crystal	symmetry	case	measured	functional	result
Hf-Ni-Al compound HfNiAl₅	P4/mmm, no. 123	substitutional Ti impurity at the Hf site, 1 in 4	-	DFT-r2SCAN	lattice constant a 4.085 Å; unit cell dimension c 6.605 Å; avg. dopant–NN distance (12 neighbors) 2.837 Å; lattice volume change on a per-atom basis -1.049 %
scandium manganese germanide ScMnGe	I4/mmm, no. 139	-	-	DFT-r2SCAN	lattice constant a 3.908 Å; unit cell dimension c 14.06 Å
Zr-Ag-Sn compound Zr₅AgSn₃	P6₃/mcm, no. 193	-	-	DFT-r2SCAN	lattice constant a 8.733 Å; unit cell dimension c 5.926 Å
Ru-Ir-Cu-Al compound RuIrCu₂Al₈	C222, no. 21	-	-	DFT-r2SCAN	lattice constant a 5.020 Å; b-axis lattice constant 8.426 Å; unit cell dimension c 8.558 Å
Ba₄SbSe₂Br	I4/mmm, no. 139	-	-	DFT-r2SCAN	lattice constant a 6.794 Å; unit cell dimension c 13.63 Å
platinum palladium nickel silicide PtPd₃Ni₄Si₈	Pm, no. 6	substitutional Al impurity at the Ni site (10-fold site), 1 in 8	-	DFT-r2SCAN	lattice constant a 5.394 Å; b-axis lattice constant 6.866 Å; unit cell dimension c 5.882 Å; avg. dopant–NN distance (10 neighbors) 2.600 Å; lattice volume change on a per-atom basis 1.993 %
Sc-Au-Zn-Ga compound Sc₄AuZnGa₂	R-3m, no. 166	substitutional Cd impurity at the Zn site, 1 in 4	-	DFT-r2SCAN	lattice constant a 4.760 Å; unit cell dimension c 23.34 Å; avg. dopant–NN distance (8 neighbors) 2.981 Å; lattice volume change on a per-atom basis 1.117 %
ordered Sr₀.₅Ca₂.₅Mg₂	P4/mmm, no. 123	substitutional Hf impurity at the Ca site (site 2 of 3), 1 in 20	-	DFT-r2SCAN	lattice constant a 3.957 Å; unit cell dimension c 21.77 Å; avg. dopant–NN distance (4 neighbors) 3.092 Å; lattice volume change on a per-atom basis -2.390 %
Ga₄In₂P₃Sb₃	P3m1, no. 156	substitutional Al impurity at the Ga site (next to 3 P and 1 Sb), 6.25% Al	-	DFT-r2SCAN	lattice constant a 4.199 Å; unit cell dimension c 20.71 Å; avg. dopant–NN distance (4 neighbors) 2.543 Å; lattice volume change on a per-atom basis 0.021 %
manganese cobalt silicide Mn₃Co₈Si₅	Pm-3m, no. 221	-	-	DFT-r2SCAN	lattice constant a 5.571 Å
Sb₄Te₃	R-3m, no. 166	-	a = 4.26, c = 41.55 Å (laitakarite type)	DFT-r2SCAN	lattice constant a 4.321 Å; unit cell dimension c 43.09 Å
Mg-In-Al compound Mg₅In₆Al	Immm, no. 71	-	-	DFT-r2SCAN	lattice constant a 4.536 Å; b-axis lattice constant 8.725 Å; unit cell dimension c 13.61 Å
Na2PSe3	Cmce	N substituting for P, 1 in 4	-	DFT-PBEsol	lattice constant a 11.66 Å; b-axis lattice constant 13.00 Å; unit cell dimension c 7.775 Å; avg. dopant–NN distance (4 neighbors) 1.963 Å; lattice volume change on a per-atom basis -3.437 %
Mg-In-Al compound Mg₉In₂Al	P4/mmm, no. 123	substitutional Ca impurity at the Mg site (site 1 of 4), 1 in 36	-	DFT-r2SCAN	lattice constant a 4.459 Å; unit cell dimension c 13.29 Å; avg. dopant–NN distance (12 neighbors) 3.196 Å; lattice volume change on a per-atom basis 1.378 %
magnesium cadmium mercury sulfide MgCdHg₂S₄	I-42m, no. 121	substitutional Tl impurity at the Cd site, 1 in 8	-	DFT-r2SCAN	lattice constant a 5.882 Å; unit cell dimension c 11.64 Å; avg. dopant–NN distance (4 neighbors) 2.709 Å; lattice volume change on a per-atom basis 0.799 %
Sc10In3Te3	P-62m	Sn substituting for In, 1 in 6	-	DFT-r2SCAN	lattice constant a 8.448 Å; unit cell dimension c 5.993 Å; avg. dopant–NN distance (11 neighbors) 3.141 Å; lattice volume change on a per-atom basis -0.107 %
cesium silver lead fluoride CsAgPbF₆	P312, no. 149	substitutional Ga impurity at the Pb site, 16.7% Ga	-	DFT-r2SCAN	lattice constant a 6.044 Å; unit cell dimension c 6.236 Å; avg. dopant–NN distance (6 neighbors) 1.906 Å; lattice volume change on a per-atom basis -2.707 %
V₅BGe₃	P6₃/mcm, no. 193	substitutional Al impurity at the B site, 1 in 4	-	DFT-r2SCAN	lattice constant a 7.342 Å; unit cell dimension c 4.957 Å; avg. dopant–NN distance (6 neighbors) 2.393 Å; lattice volume change on a per-atom basis 2.161 %
Sn₂Be₂P₃As	C2, no. 5	substitutional Ga impurity at the Sn site, 1 in 8	-	DFT-r2SCAN	lattice constant a 12.20 Å; b-axis lattice constant 5.431 Å; unit cell dimension c 5.418 Å; avg. dopant–NN distance (4 neighbors) 2.405 Å; lattice volume change on a per-atom basis -1.658 %
Al₂InN₂As	Cm, no. 8	substitutional P impurity at the N site (site 1 of 4), 1 in 12	-	DFT-r2SCAN	lattice constant a 13.15 Å; b-axis lattice constant 3.574 Å; unit cell dimension c 8.567 Å; avg. dopant–NN distance (3 neighbors) 2.353 Å; lattice volume change on a per-atom basis 3.500 %
CuNa₅O₂Te	P4/mmm, no. 123	substitutional Sb impurity at the Te site, 1 in 4	-	DFT-r2SCAN	lattice constant a 4.699 Å; unit cell dimension c 8.356 Å; avg. dopant–NN distance (12 neighbors) 3.239 Å; lattice volume change on a per-atom basis 0.444 %
ZrVGe	I4/mmm	Hf substituting for V, 1 in 10	-	DFT-r2SCAN	lattice constant a 3.752 Å; unit cell dimension c 14.64 Å; avg. dopant–NN distance (8 neighbors) 2.757 Å; lattice volume change on a per-atom basis 1.775 %
Al₃In₅As₄Sb₄	R3m, no. 160	-	-	DFT-r2SCAN	lattice constant a 4.373 Å; unit cell dimension c 85.74 Å
LiAlSe2	I-42d	Ge substituting for Al, 25% Ge	-	DFT-r2SCAN	lattice constant a 5.873 Å; unit cell dimension c 10.95 Å; avg. dopant–NN distance (4 neighbors) 2.541 Å; lattice volume change on a per-atom basis 2.023 %
hcp yttrium	P6₃/mmc, no. 194	Ta at a substitutional site, 1 in 36	-	DFT-r2SCAN	lattice constant a 3.653 Å; unit cell dimension c 5.669 Å; avg. dopant–NN distance (12 neighbors) 3.457 Å; lattice volume change on a per-atom basis -2.022 %
copper cadmium tin telluride Cu₂CdSnTe₄	I-42m, no. 121	substitutional Hg impurity at the Cd site, 1 in 4	-	DFT-r2SCAN	lattice constant a 6.259 Å; unit cell dimension c 12.36 Å; avg. dopant–NN distance (4 neighbors) 2.848 Å; lattice volume change on a per-atom basis 0.009 %
Ti-Ir-Ni-Ga compound Ti₃Ir₂NiGa₃	P-62m, no. 189	-	-	DFT-r2SCAN	lattice constant a 7.099 Å; unit cell dimension c 2.999 Å; ρ 10.10 g/cm3; mean distance to the closest neighbouring atom 2.552 Å; average distance d_avg from Ga to the 12 nearest atoms 2.772 Å
K2GeF6	P-3m1	-	a = 5.62, c = 4.65 Å (X-ray diffraction)	DFT-PBEsol	lattice constant a 5.624 Å; unit cell dimension c 4.645 Å
tantalum cobalt phosphide TaCo₂P₂	P-3m1, no. 164	substitutional Te impurity at the P site, 1 in 12	-	DFT-r2SCAN	lattice constant a 3.627 Å; unit cell dimension c 5.871 Å; avg. dopant–NN distance (4 neighbors) 2.382 Å; lattice volume change on a per-atom basis 3.260 %
Sc-Ni-Al compound ScNi₂Al	Fm-3m, no. 225	substitutional Zn impurity at the Ni site, 1 in 16	-	DFT-r2SCAN	lattice constant a 6.028 Å; avg. dopant–NN distance (8 neighbors) 2.660 Å; lattice volume change on a per-atom basis 1.026 %
Cr-Rh-Sn compound CrRh₂Sn	I4/mmm, no. 139	substitutional Bi impurity at the Sn site, 1 in 8	-	DFT-PBEsol	lattice constant a 4.035 Å; unit cell dimension c 7.285 Å; avg. dopant–NN distance (12 neighbors) 2.796 Å; lattice volume change on a per-atom basis 0.771 %
Mg-La-Ga compound Mg₄LaGa₃	P4/mmm, no. 123	-	-	DFT-r2SCAN	lattice constant a 4.504 Å; unit cell dimension c 8.890 Å